Calculated properties

a mean-field microkinetic model on rev-vdW-DF2 (worse than guessing on published processes) predicts that the Mo(allyl)Cp(CO)2/O3/H2 thermal ALD process for Mo on Mo(321) (doses: 10 Pa for 2 s then 100 Pa for 10 s then 100 Pa for 10 s, with 5 s purges) (remark: this model missed its lab check; every site acts as a step edge in the model; the precursor already loosens a ligand as it lands; the model has no sink for the precursor's carbon, so any that stays limits growth; saturation is unsure, as dense layers rebuild the surface; no growth of Mo, with solid MoO2 favoured; that may be false, as this functional puts deposition too far uphill) has a net growth per cycle (GPC) of Mo at 100 °C of 0.00 atoms/nm².
a mean-field microkinetic model on RPBE//rev-vdW-DF2 (worse than guessing on published processes) gives thermal-mode ALD of MoSi2, step 1 MoCl5, step 2 SiCl4, step 3 H2, on the Si-terminated tetragonal MoSi2(112) growth surface (doses: 10 Pa for 2 s then 100 Pa for 10 s then 100 Pa for 10 s, with 5 s purges) (remark: this model missed its lab check; some by-products' volatility is assumed; saturation is unsure, as dense layers rebuild the surface; etching; that may be false, as this functional puts deposition too far uphill; the amount may depend on the film's assumed reach) a net growth per cycle (GPC) of Mo at 200 °C of -4.6 atoms/nm², a net growth per cycle (GPC) of Si at 200 °C of -9.3 atoms/nm², a net growth per cycle (GPC) of Mo at 300 °C of -5.0 atoms/nm², a net growth per cycle (GPC) of Si at 300 °C of -10 atoms/nm², a net growth per cycle (GPC) of Mo at 400 °C of -5.0 atoms/nm² and a net growth per cycle (GPC) of Si at 400 °C of -10 atoms/nm².
a mean-field microkinetic model on r2SCAN+rVV10//rev-vdW-DF2 (worse than guessing on published processes) gives thermal ALD, film: Mo3Si, starting surface: Mo3Si(110), Si-terminated, pulse sequence: Mo(CO)6, SiHCl3, H2 (doses: 10 Pa for 2 s then 100 Pa for 10 s then 100 Pa for 10 s, with 5 s purges) (remark: this model missed its lab check; growth from the precursor alone may be false; the model has no sink for the precursor's carbon, so any that stays limits growth; no growth of Mo3Si; that may be false, as this functional puts deposition too far uphill) a net growth per cycle (GPC) of Mo at 400 °C of 0.025 atoms/nm² and a net growth per cycle (GPC) of Si at 400 °C of 0.051 atoms/nm².